Simulation summary

Crystal & Space group & System & Method & Result \\
\hline
MgYCoCu3 & R3m & - & r²SCAN-L & DOS near EF (about ±0.4 eV) 0.683 states/eV per atom; ΔE_mix vs. F-43m MgYCu4 and F-43m MgYCo4 62.64 meV/atom \\
Zr4AlC2Sb & P-6m2 & neutral Zr-on-Sb antisite, 32-atom cell, from the pure elements & r²SCAN & formation enthalpy 1.81 eV \\
Co4InSn4Pb3 & Amm2 & - & GGA-PBEsol & formation energy from the elements 0.04 eV atom⁻¹ \\
CaTl3 & Pm-3m & - & r²SCAN & DOS near EF (about ±0.4 eV) 0.508 states/eV per atom \\
Ta4GaGeC2(11-20) & P-6m2 & 7.9 Å thick film & r²SCAN+SOC & DOS near EF (about ±0.2 eV) 0.451 states/eV per atom \\
La2MnPt9 & P4/mmm & neutral antisite Mn on the Pt sublattice (site 1 of 4), 24 atoms per supercell, pure elements as reference & SevenNet-l3i5 (machine-learned potential) & formation enthalpy 0.52 eV \\
SrZnC2O6 & R-3 & - & GW (G0W0 from PBEsol) & computed largest eigenvalue gap in the neighborhood of the Fermi level 6.791 eV; computed energy separation between the highest filled and lowest empty states 6.791 eV \\
In4Al3P4As3 & Cm & Sb substituting for P (site 3 of 4), 1 in 12 & GGA-PBEsol & substitution energy 0.90 eV \\